amorphous SiO2 with 4.1 × 10¹⁴ F atoms/cm², etch step (*O)SiF3 + *Si-F → *O-*Si + SiF4(g) (SiF4 leaving, with a neighbour's F; once the site has reacted with 2 HF), at the Si that starts bonded to F at 1.56, F at 1.57, F at 1.57 and O at 1.60 Å, whose 1.60 Å bond breaks, 1.45 nm² cell
functional: HSE06-D3(BJ)//r²SCAN+rVV10 with a CCSD(T) cluster correction
remark: r2SCAN+rVV10 missed its lab check on barriers; one patch of a glass that a learned potential made; one site of one small amorphous model; the surface is metastable, as it has a lower form
activation barrier: 3.61 eV
reverse barrier (from the adsorbed products): 1.43 eV

H-terminated Si(100)-(2×1) with one H per dimer atom, reaction Si-H* + SiH2Me2 → Si-SiHMe2* + H2 (ligand exchange on a hydrogen-ended surface), 1.18 nm² cell
functional: RPBE//r²SCAN+rVV10
remark: not checked against measurements
activation barrier (from the adsorbed state): 2.40 eV
transition-state energy (relative to the separated reactants): 2.63 eV
reverse barrier (from the adsorbed products): 2.47 eV
overall barrier (largest rise from any state to a later one, desorption included): 2.63 eV

Ge(100)-(2×1) with 0.5 ML SH and 0.5 ML H, one of each per dimer, every SH on the same side of the dimer row, reaction S-H* + TiCl4 → S-TiCl3* + HCl (first ligand exchange), 1.28 nm² cell
functional: HSE06-D3(BJ)//r²SCAN+rVV10 with a ωB97M-V cluster correction
remark: r2SCAN+rVV10 missed its lab check on barriers
activation barrier (from the adsorbed state): 0.98 eV
transition-state energy (relative to the separated reactants): 0.37 eV
reverse barrier (from the adsorbed products): 0.20 eV
overall barrier (largest rise from any state to a later one, desorption included): 0.98 eV